Calculated properties

Formula  Symmetry  Case  Functional  Remark  Result
HgF2  Fm-3m  at 6 GPa  TPSS  -  hole effective mass (harmonic mean over directions) 2.244 mₑ
Pb2MgWO6  Fm-3m  -  DFT (LDA)  -  hole effective mass (harmonic mean over directions) 0.432 mₑ
MgZn2O3  I-4m2  +4.5% uniaxial strain along [001]  PBE+D3(BJ)  -  hole effective mass (harmonic mean over directions) 0.681 mₑ
cubic barium fluoride  Fm-3m, #225  +3% uniaxial strain along [110]  MS2  doubtful  hole effective mass (harmonic mean over directions) 4.177 mₑ
AlGa2N4Sc  P-4m2, #115  -  DFT-PBEsol  -  hole effective mass (harmonic mean over directions) 0.900 mₑ; G_Hill 70.41 GPa; Young's modulus (Voigt–Reuss–Hill average) 186.5 GPa; elastic modulus C11 329.9 GPa; elastic modulus C12 59.27 GPa
Al2GaN3  I4/mmm, #139  -0.75% biaxial strain in the (100) plane  DFT (LDA)  -  hole effective mass (harmonic mean over directions) 0.707 mₑ; strain energy per atom 1.988 meV per atom; mean in-plane stress σ∥ (positive = tensile) -5.066 GPa
BGaP2  R3m, #160  -  PW91  -  hole effective mass (harmonic mean over directions) 0.268 mₑ
rock-salt NaCl  Fm-3m  at 2 GPa  DFT-PBE  -  hole effective mass (harmonic mean over directions) 1.258 mₑ
GaAl2As2Sb  I-4m2  -  DFT (LDA)  -  hole effective mass (harmonic mean over directions) 0.161 mₑ; G_Hill 37.28 GPa; Young's modulus (Voigt–Reuss–Hill average) 94.59 GPa; elastic modulus C11 125.4 GPa; elastic modulus C12 27.81 GPa
antifluorite lithia  -  +2% biaxial strain in the (001) plane  DFT (LDA)  -  hole effective mass (harmonic mean over directions) 1.300 mₑ; strain energy per atom 4.020 meV per atom; mean in-plane stress σ∥ (positive = tensile) 4.654 GPa
B3InN4  P-43m, #215  +1.5% biaxial strain in the (001) plane, other dimensions held  PBEsol+D3  -  hole effective mass (harmonic mean over directions) 0.982 mₑ
layered LCO  R-3m, #166  -  PBEsol+U  -  hole effective mass (harmonic mean over directions) 3.439 mₑ